{"compound": "Sc-Ti-Sn compound ScTiSn", "space_group": "#129", "method": "DFT-r2SCAN", "N(EF) [per eV per atom]": 0.63}
{"compound": "potassium indium plutonium bromide (KIn2PuBr6)", "space_group": "#146", "method": "DFT-HSE06", "theoretical bandgap energy [eV]": 2.87}
{"compound": "Ca-Au-Al compound CaAu4Al4", "space_group": "#137", "method": "DFT-r2SCAN", "hyperbolic window width [eV]": 0.00, "mean imaginary part of the interband dielectric function from 800 to 2500 nm": 47}
{"compound": "strontium lanthanum nickel oxide (SrLa3Ni2O8)", "space_group": "#38", "method": "r²SCAN+U", "volume [Å3/atom]": 13.2}